{"formula": "Cs3Mo2O7Br", "sg": "P63/mmc, No. 194", "xc": "r2SCAN", "mean Bader charge (Cs) [e]": 0.89, "mean Bader charge (Mo) [e]": 2.68, "mean Bader charge (O) [e]": -1.03, "mean Bader charge (Br) [e]": -0.81}